Calculated properties

Within PBEsol, the (001) face of Li-aegirine (LiFeSi<sub>2</sub>O<sub>6</sub>) in C2/c (9.9 Å thick film) (remark: not the ground state) is found to have a surface energy of 1.2 J/m².
The (0001) face of intermetallic MoPt<sub>3</sub>Pd<sub>3</sub> in P6<sub>3</sub>/m (4.5 Å thick film) was studied in r2SCAN, where its electronic density of states near the Fermi level (within about 0.2 eV) equals 1.119 states/eV per atom.
scandium uranium cobalt germanide (Sc<sub>3</sub>UCo<sub>6</sub>Ge<sub>2</sub>) in P3m1 was studied in r2SCAN, where its formation energy equals -0.3 eV atom⁻¹.
Within rVV10, nickel rhenium oxide (NiRe<sub>2</sub>O<sub>8</sub>) in P-3m1 is found to have a net spin moment of 0.2 μB/atom.